Simulation summary

r2SCAN+rVV10 predicts that the reaction Si-N + HCl → Si-Cl + H-N of one molecule with one Si-N bond in a-SiOCN (11 at.% H, Si40O40N18C10H14 supercell) (one bond picked for low TS energy, r = 1.69 Å, attacked Si coordination: 2 O + 2 N, leaving N coordination: 1 H + 2 Si (117°, 135° to the bond)) (remark: not checked against measurements; the glass is a bond-switching model) has an energy of the molecular precursor state relative to the gas-phase molecule plus the empty glass of -0.56 eV.
rev-vdW-DF2 on r2SCAN+rVV10 geometries gives the reaction Si-H + CH3OH → Si-OCH3 + H2 of one molecule with one Si-H bond in amorphous hydrogenated silicon carbonitride (a-SiCN:H) containing 39 at.% hydrogen (Si36N22C28H54 model) (one representative 1.49 Å bond, attacked Si coordinated by 2 H and 2 C, leaving H by 1 Si) (remark: not checked against measurements; the glass is a bond-switching model) an energy of the molecular precursor state relative to the gas-phase molecule plus the empty glass of -0.50 eV.
r2SCAN+rVV10 predicts that the reaction Si-O + NH3 → Si-NH2 + H-O of one molecule with one Si-O bond in carbon-doped oxide (SiCOH) with one CH3 for every three Si (amorphous Si30C10O55H30 model) (a single typical 1.6 Å bond between the attacked Si (bound to 4 O) and the leaving O (bound to 2 Si, bond angle 153°)) (remark: not checked against measurements; the glass is a bond-switching model) has an energy of the molecular precursor state relative to the gas-phase molecule plus the empty glass of 1.19 eV.
r2SCAN on r2SCAN+rVV10 geometries predicts that the reaction Si-O + HCl → Si-Cl + H-O of one molecule with one Si-O bond in organosilicate glass (SiCOH) with CH3/Si = 2/3 (Si27C18O45H54 model) (single typical site: bond length 1.62 Å, Si under attack with 3 O and 1 C neighbors, departing O with 2 Si neighbors and a bond angle of 150°) (remark: not checked against measurements; the glass is a bond-switching model) has an energy of the molecular precursor state relative to the gas-phase molecule plus the empty glass of -0.17 eV.
r2SCAN on r2SCAN+rVV10 geometries predicts that the reaction Mg-O + HF → Mg-F + H-O of one molecule with one Mg-O bond in MgSiO3 (amorphous) (at one 3.05 Å bond picked as typical, with the attacked Mg bonded to 5 O, and the leaving O to 2 Si at angles of 77° and 149° to the bond) (remark: not checked against measurements; a learned potential made the glass; other bonds change too; the search is unsure in glasses with a metal; counted from a lower form of the glass) has an energy of the molecular precursor state relative to the gas-phase molecule plus the empty glass of -0.50 eV.
r2SCAN+rVV10 predicts that the reaction Si-O + H2O → Si-OH + H-O of one molecule with one Si-O bond in amorphous Si36F8O68 representing fluorosilicate glass (SiOF) with 7 at.% F (a single typical 1.62 Å bond between the attacked Si (bound to 4 O) and the leaving O (bound to 2 Si, bond angle 135°)) (remark: not checked against measurements; the glass is a bond-switching model) has an energy of the molecular precursor state relative to the gas-phase molecule plus the empty glass of -0.48 eV.
PBE0-D3(BJ) on r2SCAN+rVV10 geometries predicts that the reaction Si-Si + HF → Si-F + H-Si of one molecule with one Si-Si bond in SiOₓ glass (x = 1.75, simulated as Si40O70) (at a 2.32 Å bond chosen as representative, where the Si under attack is bound to 3 O and 1 Si and the departing Si to 3 O and 1 Si, the latter's back bonds at 104°, 114° and 115° to the bond) (remark: not checked against measurements; the glass is a bond-switching model) has an energy of the molecular precursor state relative to the gas-phase molecule plus the empty glass of -0.45 eV.
r2SCAN on r2SCAN+rVV10 geometries predicts that the reaction Si-N + HF → Si-F + H-N of one molecule with one Si-N bond in hydrogenated amorphous silicon nitride (SiN:H) with 20% H (modelled as Si44N62H26) (at one 1.76 Å bond picked as typical, with the attacked Si bonded to 4 N, and the leaving N to 3 Si at angles of 120° and 122° to the bond) (remark: not checked against measurements; the glass is a bond-switching model) has an energy of the molecular precursor state relative to the gas-phase molecule plus the empty glass of -0.22 eV.